Simulation summary

crystal, symmetry, case, method, remark, static k value, experiment
B-type Sc2O3, C2/m, +0.75% uniaxial strain along [001], r2SCAN meta-GGA, -, 23.5, "unstrained Sc2O3 (bixbyite, Ia-3): static permittivity 14"
Ba4 C2 Cu1 Na1 O10, #121, at 3 GPa, GGA-PBEsol, -, 14.0, -
Ac1 Br1 S1, #129, "+2.4% uniaxial strain along [001], other dimensions held", r2SCAN meta-GGA, -, 12.9, -
θ-Al2O3, C2/m, +2% biaxial strain in the (001) plane, GGA-PBEsol, -, 9.2, unstrained Al2O3 (alumina): static permittivity 9.9 (ceramic)
Ag2 As1 Cl6 K1, #148, -, GGA-PBEsol, -, 16.6, -
InGaAl2N4, Cm, -, GGA-PBEsol, -, 10.2, -
Ga2 S2 Te1, #109, "+1.5% biaxial strain in the (110) plane, other dimensions held", r2SCAN meta-GGA, -, 8.3, -
B6 N1 P5, #25, -, GGA-PBEsol, doubtful, 10.7, -